Computed values

YPtGa in P-62m was studied in r²SCAN, where its density of states within about 0.2 eV of the Fermi energy equals 0.660 states/eV per atom.
Within r²SCAN+rVV10, vanadium tantalum oxide (VTaO4) in I-4m2 is found to have a density of states within about 0.2 eV of the Fermi energy of 0.162 states/eV per atom, a spin polarization ratio near the Fermi energy of 91.01 % and a largest local magnetic moment (spin contribution) of 1.861 Bohr magnetons.